Calculated properties

## Rh2PtAl2 (P4/mmm)
r²SCAN results
remark: the magnetic order is undecided
maximum on-site magnetic moment: 0.78 μB
magnetization: 0.08 T
absolute spin polarisation at the Fermi level: 45 %
energy of the lowest non-ferromagnetic order relative to the ferromagnetic state: -1 meV per magnetic atom

## MnNa3Sb2 (I-42d, #122)
r²SCAN results
average volume per atom: 28.6 Å^3/atom

## F6Li2Si (P321, #150)
HSE results
calculated energy gap: 11.02 eV

## AuBr6CuRb2 (C2/m, #12)
HSEsol results
magnetic moment: 0.00 μB per atom

## CuMn2N4P (I-42m, #121)
r²SCAN results
maximum on-site magnetic moment: 3.46 μB
magnetization: 1.08 T
absolute spin polarisation at the Fermi level: 100 %
energy of the lowest non-ferromagnetic order relative to the ferromagnetic state: 21 meV per magnetic atom

## AsBa2Na (R-3m, #166)
r²SCAN results
volumetric mass density: 3.12 g/cc
atomisation energy per atom: 2.80 eV/atom
total density of states (TDOS) at EF: 0.24 per eV per atom

## FFeO4Se (C2/c, #15)
r²SCAN results
volumetric mass density: 4.03 g/cc
energy above the convex hull of competing phases: -8 meV/atom
atomisation energy per atom: 4.04 eV/atom

## B3ReV (Cmcm, #63)
GGA-PBE results
average volume per atom: 8.8 Å^3/atom

## TiZn (P4/mmm, #123)
LDA results
volumetric mass density: 6.58 g/cc
total density of states (TDOS) at EF: 1.07 per eV per atom

## GdLuS3 (Cmcm, #63)
r2SCAN+rVV10 results
formation energy per atom: -2.37 eV/atom

## O4RuTa (Cmmm, #65)
r²SCAN results
formation energy per atom: -2.14 eV/atom

## FeO6PbRa2 (I4mm, #107)
r²SCAN results
formation energy per atom: -1.96 eV/atom

## GeMn3O12Pr4 (P-1, #2)
HSE results
remark: 4f moments left out
maximum on-site magnetic moment: 4.12 μB
magnetization: 0.62 T
energy of the lowest non-ferromagnetic order relative to the ferromagnetic state: 4 meV per magnetic atom

## Cd2P2Ra (I4/mmm, #139)
HSE results
calculated energy gap: 0.91 eV

## 2H-LiSe2Ta
r²SCAN results
volumetric mass density: 7.97 g/cc
atomisation energy per atom: 4.80 eV/atom

## Ca(BH4)2 (Cm)
r²SCAN results
average volume per atom: 9.9 Å^3/atom

## B2C3Th3 (P2/m, #10)
PBEsol, harmonic results
minimum PBEsol ω_opt at Γ (< 0 if imaginary): 80 cm^-1
highest zone-centre vibrational frequency in PBEsol neglecting LO–TO splitting: 1058 cm^-1
lowest cell-doubling zone-boundary phonon frequency from PBEsol (imaginary frequencies given as negative): -47 cm^-1
largest imaginary phonon frequency from PBEsol (shown as negative, 0 if none): -47 cm^-1
ω_max (PBEsol phonons): 1058 cm^-1

## GaSe2Tl (I4/mcm, #140)
HSE results
magnetic moment: 0.00 μB per atom

## CaSn (Pm-3m, #221)
GGA-PBE results
volumetric mass density: 4.55 g/cc
energy above the convex hull of competing phases: 68 meV/atom
atomisation energy per atom: 3.12 eV/atom
total density of states (TDOS) at EF: 0.49 per eV per atom

## LaLuCo4B4 (P4/mmm)
r²SCAN results
formation energy per atom: -0.49 eV/atom

## Cl4SrZn (I4_1/a, #88)
r²SCAN results
volumetric mass density: 3.21 g/cc
energy above the convex hull of competing phases: -7 meV/atom
atomisation energy per atom: 3.53 eV/atom

## Na2CoIrO4 (Imma)
r²SCAN results
magnetic moment: 0.00 μB per atom

## F3InV (R-3, #148)
r²SCAN results
formation energy per atom: -2.55 eV/atom

## AgAs2CdLa (P3m1, #156)
r2SCAN+rVV10 results
formation energy per atom: -0.83 eV/atom